First-principles data

C₈H₆O₄S₂W (P1̄), at 2 GPa
functional: r2SCAN+D3(BJ)
remark: doubtful: the cell isn't fully relaxed
direction-averaged hole mass mh (harmonic mean): 3.421 m_0

C2N4O4S3 (C2/c)
functional: rVV10
direction-averaged hole mass mh (harmonic mean): 3.845 m_0

C₃H₅N₃O₈ (Cmc2₁), at 4 GPa
functional: r2SCAN+D3(BJ)
remark: doubtful
direction-averaged hole mass mh (harmonic mean): 4.284 m_0

Ta2SnO6 (C2/c)
functional: DFT (r2SCAN)
direction-averaged hole mass mh (harmonic mean): 1.154 m_0

CH₃BCl₅NSi (P2₁/m)
functional: DFT-LDA
remark: doubtful
direction-averaged hole mass mh (harmonic mean): 2.326 m_0

Lu2SSe2 (Immm), -2% uniaxial strain along [001]
functional: AM05
direction-averaged hole mass mh (harmonic mean): 0.326 m_0

Sb4TeSe3Cl4 (P3m1), -2.4% biaxial strain in the (0001) plane, other dimensions held
functional: r2SCAN+D3(BJ)
direction-averaged hole mass mh (harmonic mean): 0.682 m_0
energy relative to the unstrained structure: 6.813 meV per atom
average in-plane stress (tensile positive): -1.655 GPa

Si₂C₃ (C2/m)
functional: TASK
direction-averaged hole mass mh (harmonic mean): 0.375 m_0